Simulation summary

Sr5Cu2O8 (I4/mmm), neutral interstitial N atom (N_i), supercell of 45 atoms | DFT-HSE06 | theoretical largest gap near E_F 1.488 eV | theoretical ε(lowest unoccupied) − ε(highest occupied) 1.488 eV | net spin magnetic moment per cell 1 Bohr magnetons | maximum local spin moment 0.599 Bohr magnetons